Simulation summary

Q: What does PBEsol (partly with r²SCAN force constants) + T-matrix and Boltzmann transport give for V on Mg's site in MgO (space group Fm-3m) (charge +1, 2 unpaired electrons, no free-carrier scattering) (remark: the same calculation in r2SCAN missed its lab check on dopants that give free carriers; the defect's scattering is probably a little low; leaves out scattering by the defect's spin or reorientation; sensitive to a small gap between the defect's levels)?
A: The lattice thermal conductivity at 300 K (1e17 defects/cm³) is 54.2 W/(m K), the lattice thermal conductivity at 300 K (1e18 defects/cm³) is 54.1 W/(m K), the lattice thermal conductivity at 300 K (1e19 defects/cm³) is 53.4 W/(m K), the lattice thermal conductivity at 300 K (1e20 defects/cm³) is 47.6 W/(m K) and the lattice thermal conductivity at 300 K (1e21 defects/cm³) is 29.2 W/(m K).